Zr₂NiAl₈ [P4/mmm], V_Al (q = 0) center (site 3 of 3), 44-atom cell; r²SCAN; density of states within about 0.4 eV of the Fermi level 0.346 states/eV per atom
Ag₇Au₂Cu [Pm]; r2SCAN+SOC; density of states within about 0.4 eV of the Fermi level 0.249 states/eV per atom
La₅YAs₆ [C2/m], V_As (q = 0) center (site 2 of 2), 36-atom cell; r2SCAN+SOC; density of states within about 0.4 eV of the Fermi level 0.246 states/eV per atom
NbAu₃ [P4/mmm]; HSE06; density of states within about 0.4 eV of the Fermi level 0.451 states/eV per atom
CaMg₁₁Pd [C2/m]; HSE06; density of states within about 0.4 eV of the Fermi level 0.406 states/eV per atom
Ti2AlC MAX phase [P63/mmc], Si substituting for C, 1 in 8; AM05; density of states within about 0.4 eV of the Fermi level 0.441 states/eV per atom
CuGaAl [P4/nmm], V_Ga (q = 0) center, 24-atom cell; r2SCAN+SOC; density of states within about 0.4 eV of the Fermi level 0.323 states/eV per atom
ordered W₀.₂₅Mo₀.₇₅ [Pm-3n]; PBEsol; density of states within about 0.4 eV of the Fermi level 0.614 states/eV per atom
Sn3WSe8 [P-3m1]; rSCAN; density of states within about 0.4 eV of the Fermi level 0.415 states/eV per atom
UPdSn [P6₃/mmc], V_Pd (q = 0) center, 36-atom cell; r²SCAN; density of states within about 0.4 eV of the Fermi level 0.808 states/eV per atom; spin polarisation near the Fermi level 50.73 %; net spin moment of the cell 37.01 μB; largest spin moment on one atom 2.534 μB
MoNi₂Si₃ [Pmc2₁], vanadium dopant on a Mo site, 1 in 4; PBEsol; density of states within about 0.4 eV of the Fermi level 0.289 states/eV per atom
Ti2WIn [P4/mmm]; HSE06; density of states within about 0.4 eV of the Fermi level 0.444 states/eV per atom
Ti₂Nb₂Ge₇Si [C2], Ge_Nb (q = 0) center (next to 9 Ge and 1 Si), 24-atom cell; LDA; density of states within about 0.4 eV of the Fermi level 0.391 states/eV per atom
Sc₃RhPt₃ [R-3]; PBEsol; density of states within about 0.4 eV of the Fermi level 0.509 states/eV per atom
Mo2V2S5Te3 [Cm], Sb substituting for Te (site 3 of 3), 1 in 6; HSE03; density of states within about 0.4 eV of the Fermi level 0.347 states/eV per atom
Ca₆ZnAl [C2/m], V_Ca (q = 0) center (12-fold site), 32-atom cell; r²SCAN; density of states within about 0.4 eV of the Fermi level 0.807 states/eV per atom